First-principles data

formula; case; method; result
H-covered Si(001)-2×1; "reaction SiH3CH3(g) + H* → SiH2CH3* + H2(g) (exchange with a surface group; the two bonds swap partners) at a surface Ge atom next to Ge, 2.36 nm² cell"; r²SCAN+rVV10; d(Si–Ge) of the new bond in the product 2.38 Å
otherwise Cl-covered Ge(001)-2×1; "reaction SiCl2(g) → SiCl2* (addition to dangling bonds; the Si atom bridges the two sites) at the two atoms of one dimer (bare Ge and bare Ge), 2.56 nm² cell"; r²SCAN+rVV10; "product Si–Ge distance for the shorter of the two bonds formed in the reaction 2.37 Å; R_Si–Ge (product, longer of two bonds formed) 2.37 Å"